Simulation summary

## initially bare wurtzite ZnO(101̄0) after replacing 1.5 O per nm² by 2 Cl apiece, surface area of 1.34 nm² per cell
r2SCAN+rVV10 results
remark: from a provisional projection
Cl-Zn ICOHP (avg.), added Cl attached to 2 Zn: -1.74 eV
average covalent bond order ICOBI between Cl and Zn for newly added Cl bonded to 2 Zn: 0.28